YCrRh6 [P4/mmm, no. 123]; r2SCAN meta-GGA; cell length a: 3.873 angstrom; lattice parameter c: 7.828 angstrom; D_calc: 10.73 g cm⁻³; mean nearest-neighbour distance: 2.640 angstrom
Cr5B3 [I4/mcm, no. 140]; r2SCAN meta-GGA; cell length a: 5.410 angstrom; lattice parameter c: 9.862 angstrom; D_calc: 6.729 g cm⁻³; mean nearest-neighbour distance: 2.076 angstrom; minimum first-shell coordination distance d_min of Cr: 2.145 angstrom; distance from Cr to its farthest first-shell neighbor: 2.253 angstrom [lab value: a = 5.46 Å (Cr5B3 type)]